According to DFT (r2SCAN), ZrNbO4F [P2221] has a first moment of the normalized zirconium partial phonon density of states of 223 cm-1, a first moment of the normalized niobium partial phonon density of states of 260 cm-1, a first moment of the normalized oxygen partial phonon density of states of 429 cm-1 and a first moment of the normalized fluorine partial phonon density of states of 276 cm-1.
According to DFT (r2SCAN), Ag₃SeO₃F₃ [R3] has an arithmetic mean of the phonon frequencies of 240 cm-1, a Debye temperature from the mean phonon frequency of 460 K, a largest phonon band gap of 268 cm-1, a vibrational energy at 0 K of 44.6 meV per atom and a cV(298 K) of 0.424 J g⁻¹ K⁻¹.
At the DFT (r2SCAN) level, Nd2SnS5 [Pbam] shows an arithmetic mean of the phonon frequencies of 188 cm-1, a Debye temperature from the mean phonon frequency of 361 K, a largest phonon band gap of 0 cm-1, a vibrational energy at 0 K of 35.0 meV per atom and a cV(298 K) of 0.325 J g⁻¹ K⁻¹.
According to r2SCAN+rVV10, SrCaTe2 [R-3m] has a first moment of the normalized strontium partial phonon density of states of 109 cm-1, a first moment of the normalized calcium partial phonon density of states of 155 cm-1 and a first moment of the normalized tellurium partial phonon density of states of 92 cm-1.
At the r2SCAN+rVV10 level, HfP₂S₆ [Fdd2] shows a first moment of the normalized hafnium partial phonon density of states of 111 cm-1, a first moment of the normalized phosphorus partial phonon density of states of 412 cm-1 and a first moment of the normalized sulfur partial phonon density of states of 250 cm-1.
According to r2SCAN+rVV10, PbC₄NH₅S₂ [P1̄] has a first moment of the normalized nitrogen partial phonon density of states of 591 cm-1, a first moment of the normalized hydrogen partial phonon density of states of 1702 cm-1, a first moment of the normalized lead partial phonon density of states of 67 cm-1, a first moment of the normalized carbon partial phonon density of states of 820 cm-1 and a first moment of the normalized sulfur partial phonon density of states of 265 cm-1.
According to DFT (r2SCAN), YRh4B4 [P42/nmc] has a first moment of the normalized yttrium partial phonon density of states of 139 cm-1, a first moment of the normalized rhodium partial phonon density of states of 168 cm-1 and a first moment of the normalized boron partial phonon density of states of 455 cm-1.
According to DFT (r2SCAN), Sc₂(SeO₃)₂(SeO₄) [P2₁/c] has a first moment of the normalized scandium partial phonon density of states of 270 cm-1, a first moment of the normalized selenium partial phonon density of states of 288 cm-1 and a first moment of the normalized oxygen partial phonon density of states of 440 cm-1.
According to DFT (r2SCAN), triclinic SmBO₃ has a first moment of the normalized samarium partial phonon density of states of 143 cm-1, a first moment of the normalized boron partial phonon density of states of 900 cm-1 and a first moment of the normalized oxygen partial phonon density of states of 483 cm-1.
At the DFT (r2SCAN) level, K₃Gd(PO₄)₂ [P2₁/m] shows a first moment of the normalized potassium partial phonon density of states of 141 cm-1, a first moment of the normalized gadolinium partial phonon density of states of 129 cm-1, a first moment of the normalized phosphorus partial phonon density of states of 642 cm-1 and a first moment of the normalized oxygen partial phonon density of states of 477 cm-1.
At the DFT (r2SCAN) level, Ti₃Ni₄Sb₄ [I4̄2m] shows a first moment of the normalized titanium partial phonon density of states of 237 cm-1, a first moment of the normalized nickel partial phonon density of states of 212 cm-1 and a first moment of the normalized antimony partial phonon density of states of 149 cm-1.
According to r2SCAN+rVV10, RbMnAs [P4/nmm] has a first moment of the normalized rubidium partial phonon density of states of 83 cm-1, a first moment of the normalized manganese partial phonon density of states of 161 cm-1 and a first moment of the normalized arsenic partial phonon density of states of 144 cm-1.